First-principles data

Task: estimate the r2SCAN meta-GGA result for an In atom (bonded to 5 O; to 6 O without the defect; 2.41 Å from the defect) at an O vacancy (charge 0; the missing O was bonded to 3 In and 1 Ga; nearest metals In at 1.7 Å, Ga at 1.8 Å, In at 2.4 Å, In at 2.6 Å and Zn at 3.3 Å) in amorphous InGaZnO4 of low density (5.53 g/cm³) (remark: not checked against measurements; a learned potential made the glass; with the core hole its sign may differ).
Answer: initial-state In 1s binding-energy shift (relative to its element's mean in the defect-free film) 0.00 eV and initial-state In 1s binding-energy shift (relative to the same atom without the defect) 0.03 eV

Task: estimate the PBEsol ΔSCF on r²SCAN+rVV10 geometries result for a Ti atom (in Cl3Ti; bonded to 3 Cl, and to 2 O of the surface) of the adsorbed product of the step O-H* + TiCl4 → O-TiCl3* + HCl on hydroxylated monoclinic HfO2(-111), with 2.3 terminal OH and 2.3 bridging OH per nm² (coverage 0.76 per nm²) (remark: not checked against measurements; the product may have lower forms; less sure, as electrons probably drifted into a level that the hole pulls down; less sure for a transition metal in a compound).
Answer: core-level Ti 2p3/2 binding-energy shift (relative to Ti bonded to 4 Cl in gaseous TiCl4) -2.29 eV

Q: What does r²SCAN+rVV10 give for the etch step (*O)SiF3 + H2O(g) → *OH + SiF3(OH)(g) (H2O breaking the last Si-O back bond) on α-cristobalite SiO2(101) surface with 4.9 single silanols/nm² (1.63 nm² cell) (remark: charges from the smooth valence density)?
A: The Bader charge of the reacting Si atom at the transition state is 3.28 e and the Bader charge of the reacting H atom at the transition state is 0.65 e.

Task: estimate the r²SCAN on HSE06 geometries result for the Sc interstitial in Si-I (charge +1, spin 1, about C3v symmetry, nucleus: Si with 4 Si at 2.34 to 2.45 Å and 1 Sc at 2.82 Å, 2.82 Å from the atom with the most spin, mean of 3 alike) (remark: the ground state is unsure).
Answer: net spin on the atom (in its Voronoi cell) 0.104 electrons

Q: What does rev-vdW-DF2//r²SCAN+rVV10 give for MoCl5 adsorbed on a full inhibitor layer of 3-hexyne (bound by hexyne → C6H9* + ½ H2; 2.8 per nm²) on pristine (100) surface of TiN (1.78 nm² cell) (remark: not checked against measurements)?
A: The molecular adsorption energy (negative if bound) is -1.98 eV.

Task: estimate the ωB97X-D3(BJ) result for gaseous YI3⁻ (doublet, anion of: yttrium triiodide).
Answer: Hirshfeld charge on the Y atom 0.14 e, Hirshfeld charge on each I atom -0.38 e, Hirshfeld spin population on the Y atom 0.90 and Hirshfeld spin population on each I atom 0.03

Task: estimate the B3LYP-D4/C-PCM with 12 explicit outer waters result for [TiCl2(H2O)4]+ (solvent: water) (octahedral, doublet).
Answer: mean bond length from Ti to Cl 2.389 Å, mean bond length from Ti to water 2.105 Å, number of hydrogen bonds donated to the outer waters 8 and number of hydrogen bonds accepted from the outer waters 3

Q: What does rev-vdW-DF2 give for BH2N(CH3)2 on Mo(110) (remark: this method missed its lab check on binding energies)?
A: The harmonic free energy of adsorption at 10 Pa (200 °C) is -1.17 eV, the harmonic free energy of adsorption at 10 Pa (300 °C) is -0.89 eV and the harmonic free energy of adsorption at 10 Pa (400 °C) is -0.61 eV.

Task: estimate the PBEsol on rescaled r²SCAN geometries result for a freestanding NW (wire axis ∥ [110], D = 2.04 nm) of Ag (Fm-3m) (55 atoms per repeat, 300 K, current along the wire) (remark: not checked against measurements; the k-mesh may miscount a channel).
Answer: ballistic conductance 35.7 G₀, ballistic conductance per cross-sectional area 0.866 ×10¹⁵ S/m², ratio to the bulk's ballistic conductance per area 0.936 and ratio to the bulk's conductivity (at the same constant relaxation time) 0.787

Q: What does HSE06 hybrid DFT give for a pair made of a missing Al atom and a missing O atom in θ-Al2O3 (in its lowest form at each charge) (remark: not checked against measurements)?
A: The lowest principal value of the elastic dipole (positive if it expands the crystal) (charge -1, Fermi level at the valence band top) is -15.6 eV, the middle principal value of the elastic dipole (positive if it expands the crystal) (charge -1, Fermi level at the valence band top) is -0.2 eV and the highest principal value of the elastic dipole (positive if it expands the crystal) (charge -1, Fermi level at the valence band top) is 7.1 eV.

Q: What does transition-state theory on r²SCAN+rVV10 give for the reaction Si-CH3 + H2O → Si-OH + CH4 of one molecule with one Si-CH3 bond in a-SiC:H (42 at.% H, Si40C44H60) (at one 1.89 Å bond picked as typical, with the attacked Si bonded to 4 C, and the leaving C to 3 H and 1 Si at angles of 104°, 109° and 122° to the bond) (remark: not checked against measurements; the glass is a bond-switching model; no tunnelling or back reaction)?
A: The log10 of the prefactor in s⁻¹ (including the zero-point term, 25 °C) is 12.7, the log10 of the rate constant in s⁻¹ (once the molecule is beside the bond, 400 °C) is -6.5, the log10 of the rate per bond in s⁻¹ (in equilibrium with the gas at 1 bar, 400 °C) is -9.6, the log10 of the prefactor in s⁻¹ (including the zero-point term, 400 °C) is 11.6, the log10 of the rate constant in s⁻¹ (once the molecule is beside the bond, 900 °C) is 0.8 and the log10 of the rate per bond in s⁻¹ (in equilibrium with the gas at 1 bar, 900 °C) is -3.2.

Q: What does harmonic transition-state theory on rev-vdW-DF2 give for the reaction Ru(C2H4)Cp(CO)2* → RuCp(CO)2* + C2H4* on Ru(10-15) (remark: this method missed its lab check on barriers; the saddle is mainly another motion than the bond's breaking)?
A: The log10 of the forward rate constant in s⁻¹ (200 °C) is 12.1, the log10 of the forward rate constant in s⁻¹ (300 °C) is 12.2, the log10 of the forward rate constant in s⁻¹ (400 °C) is 12.4 and the log10 of the backward rate constant in s⁻¹ (300 °C, per site at unit coverages) is 3.8.

Task: estimate the transition-state theory on optB88-vdW//r²SCAN+rVV10 result for the reaction aniline → NHPh* + H* (by N-H scission) on clean Rh(111) (0.99 nm² cell, gas at 10 Pa) (remark: r2SCAN+rVV10 missed its lab check on sticking probabilities; its electronic state is in doubt; r2SCAN+rVV10's magnetism here may be an artefact).
Answer: Arrhenius activation energy of the reaction from the adsorbed state (250 °C) 0.93 eV, log10 of the rate constant of the reaction from the adsorbed state in s⁻¹ (250 °C) 4.7, log10 of the reverse rate constant in s⁻¹ (250 °C) 6.5 and log10 of the reaction probability per collision (250 °C) 0.0

Q: What does r2SCAN meta-GGA give for polar orthorhombic (Pca21) Hf0.5Zr0.5O2 with Ca on 6.25% of the cation sites and compensating vacancies on 3.12% of the O sites ((111) film at -2% biaxial strain, one quasi-random Hf15Zr15Ca2O62 cell) (remark: not checked against measurements)?
A: The lattice constant a is 5.226 Å, the lattice constant b is 5.025 Å and the lattice constant c is 5.094 Å.

Q: What does optB88-vdW//r²SCAN+rVV10 give for the reaction O-H* + Hf(NEtMe)4 → O-Hf(NEtMe)3* + HNEtMe (Hf(NEtMe)4 = tetrakis(ethylmethylamido)hafnium) on hydroxylated monoclinic ZrO2(-111), with 4.5 bridging OH per nm² (1.33 nm² cell) (remark: r2SCAN+rVV10 missed its lab check on barriers; includes a rearrangement of the surface)?
A: The activation barrier (from the adsorbed state) is 0.30 eV.

Q: What does RPBE//rev-vdW-DF2 give for the reaction Ir(CH2CHCH2)(CO)3* → Ir(CH2CHCH2)(CO)2* + CO* on Ir(111) (remark: this method puts whole depositions too far uphill; a bond is so stretched that an adsorbate may be little more than its pieces; a ligand is bound by another atom than usual)?
A: The reaction energy (each species adsorbed separately) is -1.06 eV.

Q: What does r²SCAN+rVV10 give for PH3 adsorbed on bare NiAl(110) (coverage 1.08 per nm², intact)?
A: The net Bader charge on the adsorbate is 0.10 e and the work function change on adsorption is -0.70 eV.

Task: estimate the B2GP-PLYP-D3(BJ)//ωB97X-D3(BJ) result for the gas-phase dissociative electron attachment e⁻ + AcOtBu → (CH3)3COC(O)CH2 + H⁻ (parent molecule: tert-butyl acetate) (remark: not checked against measurements).
Answer: thermochemical threshold energy at 0 K 3.60 eV

Q: What does DD-PBE0 on HSE06 geometries give for a pair made of a missing B atom and the H interstitial in h-BN (P63/mmc) (at the measured lattice, charge 0, spin 1, about C2v symmetry, nucleus: H with 1 N at 1.02 Å, part of the defect, 1.96 Å from the atom with the most spin)?
A: The isotropic ¹H hyperfine coupling a is -8.49 MHz, the axial ¹H hyperfine coupling b (A∥ = a + 2b) is 9.92 MHz and the net spin on the atom (in its Voronoi cell) is 0.089 electrons.

Q: What does PBE0-D3(BJ)//ωB97X-D3(BJ) give for the gas-phase dissociation YCl2(OEt) → YCl2 + OEt (remark: not checked against measurements; a structure keeps a stray imaginary mode)?
A: The bond dissociation energy at 0 K is 4.83 eV.

Task: estimate the ωB97M-V//ωB97X-D3(BJ) result for the gas-phase ion-pair formation e⁻ + WF5(OEt) → WF5⁻ + OEt⁺ (rearranged) + e⁻ (remark: not checked against measurements).
Answer: thermochemical threshold energy at 0 K 7.66 eV

Q: What does rev-vdW-DF2 give for Rh(C2H4)Cp adsorbed on Si-terminated MnP-type RhSi(011) (axes b < a < c)?
A: The net Bader charge on the adsorbate is 0.06 e, the work function change on adsorption (one adsorbate per 1.58 nm²) is -0.94 eV and the highest harmonic wavenumber of the adsorbate is 3154 cm-1.